Calculated properties

Formula  Symmetry  Theory  Computed E$_{g}$^dir [eV]
Rb$_{2}$ZnGeTe$_{4}$  I$\bar{4}$2m, #121  DD-RSH-CAM  2.039